First-principles data

Calculations on Be₁₀ZnCdO₁₂ (space group P1) with PBE+D3(BJ) yield an energy of mixing from Be5ZnO6 and Be5CdO6 in the Cm structure of 7.086 meV/atom.